At the transition-state theory on r²SCAN+rVV10 level, an isolated Nb atom adsorbed at the B-type ledge of Ir(111) (triangular microfacet geometry) (remark: this method missed its lab check on barriers; the program warned about an electronic state) shows a terrace site-to-site jump frequency per path at 25 °C of 16000 s⁻¹, a terrace site-to-site jump frequency per path at 100 °C of 730000 s⁻¹, a terrace site-to-site jump frequency per path at 250 °C of 5.8e+07 s⁻¹ and a terrace site-to-site jump frequency per path at 400 °C of 6.5e+08 s⁻¹.

At the transition-state theory on PBEsol with r²SCAN+rVV10's prefactor level, an isolated Pt atom adsorbed at the B-type ledge of Ag(111) (triangular microfacet geometry) (remark: the same calculation in r2SCAN+rVV10 missed its lab check on barriers; the adatom is metastable, as it's lower once it enters or rearranges the surface; only a scale, as the barrier is under 3 kT) shows a terrace site-to-site jump frequency per path at 25 °C of 2.4e+11 s⁻¹, a terrace site-to-site jump frequency per path at 100 °C of 3.4e+11 s⁻¹, a terrace site-to-site jump frequency per path at 250 °C of 4.9e+11 s⁻¹ and a terrace site-to-site jump frequency per path at 400 °C of 6e+11 s⁻¹.

At the transition-state theory on RPBE with r²SCAN+rVV10's prefactor level, an isolated Cu atom adsorbed at the B-type ledge of Os(0001) (triangular microfacet geometry) (remark: the same calculation in r2SCAN+rVV10 missed its lab check on barriers; only a scale, as the barrier is under 3 kT) shows a terrace site-to-site jump frequency per path at 400 °C of 2.2e+11 s⁻¹.